Q: What does r2SCAN give for the (100) facet of CaScO(AsO4) (C2/c) (O termination above O and CaScOAs)?
A: The scalar surface stress ½ Tr f (positive if tensile) is 1.9 N/m.

Task: estimate the r2SCAN result for the (010) facet of Y3Ir2PdIn2Sn (Amm2) (a half-occupied layer of YPdSn termination above In).
Answer: scalar surface stress ½ Tr f (positive if tensile) 1.2 N/m

Q: What does r²SCAN+rVV10 give for the (10-11) facet of Na2Sn(OH)6 (R-3) (OH termination above Na)?
A: The scalar surface stress ½ Tr f (positive if tensile) is -0.1 N/m.

Q: What does r2SCAN give for the (011) facet of Sc6Pd5Ge (Immm) (a half-occupied layer of Ge termination above Sc)?
A: The scalar surface stress ½ Tr f (positive if tensile) is 0.8 N/m.

Task: estimate the r²SCAN+rVV10 result for the (1-11) surface of C12H10Cl3N2Sb (P-1) (ending in H (out of CH2) over HCl, H, H, half a plane of C4H2, C2Cl, CH (out of CH2) and C).
Answer: scalar surface stress ½ Tr f (positive if tensile) 0.0 N/m

Task: estimate the r²SCAN+rVV10 result for the (010) facet of Bi2AlSe2BrCl4 (P-1) (a half-occupied layer of Br termination above Cl).
Answer: scalar surface stress ½ Tr f (positive if tensile) 0.0 N/m

Task: estimate the r2SCAN result for the (100) facet of Ti2V2C3 (C2/m) (a half-occupied layer of C termination above Ti).
Answer: scalar surface stress ½ Tr f (positive if tensile) 0.0 N/m

Task: estimate the r2SCAN result for the (10-12) facet of HfCuGa (P63/mmc) (CuGa termination above 2 Hf).
Answer: scalar surface stress ½ Tr f (positive if tensile) 1.4 N/m

Task: estimate the r2SCAN result for the (010) facet of Ni3Sn (Pmmn) (a half-occupied layer of NiSn termination above 2 Ni).
Answer: scalar surface stress ½ Tr f (positive if tensile) 1.2 N/m

Task: estimate the r2SCAN result for the (100) surface of Y3Co2Ge4 (C2/m) (ending in half a plane of Y over Ge).
Answer: scalar surface stress ½ Tr f (positive if tensile) 1.2 N/m

Q: What does r2SCAN give for the (10-12) facet of Sc4C (P-3m1) (a half-occupied layer of C termination above Sc)?
A: The scalar surface stress ½ Tr f (positive if tensile) is 0.4 N/m.

Task: estimate the r²SCAN+rVV10 result for the (101) surface of C8HN4O2Rb (P21/c) (ending in OH (out of C3OH) over CN (out of CN2), half a plane of Rb2C8O2N2, N (out of CN2), 3 C (out of C3OH) and N).
Answer: scalar surface stress ½ Tr f (positive if tensile) 0.1 N/m

Q: What does r2SCAN give for the (10-10) facet of C40 VSi2 (a half-occupied layer of V termination above 2 Si)?
A: The scalar surface stress ½ Tr f (positive if tensile) is 1.3 N/m.

Q: What does r2SCAN give for the (110) surface of half-Heusler ScNiBi (F-43m) (ending in ScNiBi over ScNiBi)?
A: The scalar surface stress ½ Tr f (positive if tensile) is 1.1 N/m.

Task: estimate the r2SCAN result for the (310) surface of Nb5Se4 (I4/m) (ending in Se over Nb, Se and Nb).
Answer: scalar surface stress ½ Tr f (positive if tensile) 0.2 N/m

Task: estimate the r²SCAN+rVV10 result for the (100) surface of SrPd2Bi2 (P4/nmm) (ending in SrPd2Bi2 over SrPd2Bi2).
Answer: scalar surface stress ½ Tr f (positive if tensile) 1.6 N/m

Task: estimate the r2SCAN result for the (110) facet of alpha-Ta5Si3 (a half-occupied layer of Si termination above 2 Ta).
Answer: scalar surface stress ½ Tr f (positive if tensile) 3.6 N/m

Task: estimate the r2SCAN result for the (100) facet of GdAl (Cmcm) (Gd termination above 2 Al).
Answer: scalar surface stress ½ Tr f (positive if tensile) 1.8 N/m

Q: What does r2SCAN give for the (100) surface of La3InO3 (C2/m) (ending in O over In)?
A: The scalar surface stress ½ Tr f (positive if tensile) is 0.3 N/m.

Q: What does r2SCAN give for the (116) facet of La2IrGa10 (I4/mmm) (Ga termination above 3 Ga)?
A: The scalar surface stress ½ Tr f (positive if tensile) is 2.3 N/m.

Q: What does r2SCAN give for the (111) facet of Ni (Fm-3m) (Ni termination above Ni)?
A: The scalar surface stress ½ Tr f (positive if tensile) is 2.1 N/m.

Q: What does r2SCAN give for the (131) facet of ScHf2Zr3N6 (C2/m) (ScHf2Zr3N6 termination above ScHf2Zr3N6)?
A: The scalar surface stress ½ Tr f (positive if tensile) is 3.8 N/m.

Q: What does r2SCAN give for the (001) surface of BaPdF4 (I4/mcm) (ending in half a plane of Pd over 2 F)?
A: The scalar surface stress ½ Tr f (positive if tensile) is -0.7 N/m.

Q: What does r²SCAN+rVV10 give for the (001) facet of In2SbP (I-42d) (a half-occupied layer of In termination above SbP)?
A: The scalar surface stress ½ Tr f (positive if tensile) is 0.4 N/m.

Q: What does r²SCAN+U give for the (10-1) facet of Pb2CoWO6 (C2/m) (2 O termination above O)?
A: The scalar surface stress ½ Tr f (positive if tensile) is 0.1 N/m.

Task: estimate the r2SCAN result for the (001) facet of orthorhombic MnAl6 (a half-occupied layer of Al termination above Al).
Answer: scalar surface stress ½ Tr f (positive if tensile) 0.8 N/m

Task: estimate the r2SCAN result for the (10-10) facet of Na2OsO4 (P-62m) (O termination above O and NaOs).
Answer: scalar surface stress ½ Tr f (positive if tensile) 0.6 N/m

Task: estimate the r2SCAN result for the (021) surface of EuPdIn2 (Cmcm) (ending in Eu over In).
Answer: scalar surface stress ½ Tr f (positive if tensile) 1.0 N/m

Q: What does r2SCAN give for the (100) facet of Ca3Ga2As4 (Pnnm) (a half-occupied layer of Ca termination above Ga)?
A: The scalar surface stress ½ Tr f (positive if tensile) is 0.4 N/m.

Task: estimate the r2SCAN result for the (001) surface of Rh2Sn (Pnma) (ending in Rh over Sn).
Answer: scalar surface stress ½ Tr f (positive if tensile) 4.0 N/m

Task: estimate the r2SCAN result for the (110) facet of Er2Pd2In (P4/mbm) (a half-occupied layer of In termination above Er).
Answer: scalar surface stress ½ Tr f (positive if tensile) 1.1 N/m

Q: What does r²SCAN+rVV10 give for the (10-11) facet of BaAgSb (P63/mmc) (a half-occupied layer of Ba termination above Ag)?
A: The scalar surface stress ½ Tr f (positive if tensile) is 0.0 N/m.